First-principles data

Cu3Au-type PtCu3 by HSE → DOS near E_F (about ±0.2 eV) 0.287 states/eV per atom, mean Fermi speed 8.272 10⁵ m/s
TiAs (titanium arsenide) (P63/mmc), +1.5% axial strain in the [11-20] direction by GGA-PBEsol → DOS near E_F (about ±0.2 eV) 0.432 states/eV per atom, strain energy per atom 1.719 meV atom⁻¹, tension-positive uniaxial stress 2.150 GPa
FeS (P63/mmc) by AM05 → DOS near E_F (about ±0.2 eV) 1.061 states/eV per atom
NaO3 (sodium ozonide) (P21), pressurized to 5 GPa by mBEEF (remark: doubtful: the cell's symmetry or starting geometry may have kept it from a lower structure) → DOS near E_F (about ±0.2 eV) 0.969 states/eV per atom
AgCu2Pt (P-6m2) by r²SCAN → DOS near E_F (about ±0.2 eV) 0.333 states/eV per atom, mean Fermi speed 9.254 10⁵ m/s, arithmetic mean of the Voigt and Reuss shear moduli 56.16 GPa, Hill-averaged Young's modulus 151.2 GPa, elastic stiffness c11 267.8 GPa, elastic stiffness c12 134.6 GPa
ordered Zr0.5Ti0.5Te2 (C2/m), pressurized to 3 GPa by LAK → DOS near E_F (about ±0.2 eV) 0.311 states/eV per atom
V3Pd (Cmmm) by LDA (VWN) → DOS near E_F (about ±0.2 eV) 1.107 states/eV per atom, mean Fermi speed 2.943 10⁵ m/s
Cu4SSeTe2 (P3m1), (10-10) plane strained biaxially by +2% by optB88-vdW → DOS near E_F (about ±0.2 eV) 0.745 states/eV per atom
ordered LaGa0.5Al0.5 (R3m) by r²SCAN-L → DOS near E_F (about ±0.2 eV) 0.675 states/eV per atom, mean Fermi speed 3.437 10⁵ m/s
AuCd-type MoPt by GGA-PBEsol (remark: doubtful: the average over energy may be far from the value at the Fermi level itself, and can even change the other way) → DOS near E_F (about ±0.2 eV) 0.721 states/eV per atom
BaSbAs (P21/m) by DFT-LDA (remark: doubtful) → DOS near E_F (about ±0.2 eV) 0.339 states/eV per atom
NiAg2Sn2 (P-6m2) by MS2 → DOS near E_F (about ±0.2 eV) 0.366 states/eV per atom